CCCH₂CH₂CH(C)O* on Ir(100) | rev-vdW-DF2 (remark: this method missed its lab check) | formation energy taking CH₄(g), H₂O(g) and H₂(g) as reference states 5.38 eV